Calculated properties

Formula & Symmetry & System & Functional & Result \\
\hline
Ca₃AlSb₃ & Pnma & at T = 300 K & r2SCAN+rVV10 & median speed of the phonons responsible for heat conduction along the hardest heat-flow direction 1.7 km/s; κ-weighted median phonon lifetime for transport along the least conductive direction 15 ps \\
In2Se5 & Cc & at 300 K & r2SCAN+rVV10 & a-axis lattice thermal conductivity of a single 100 nm grain 1.7 W/m·K; κ_L along b in a single 100 nm grain 0.51 W/m·K; κ_L along c in a single 100 nm grain 0.36 W/m·K \\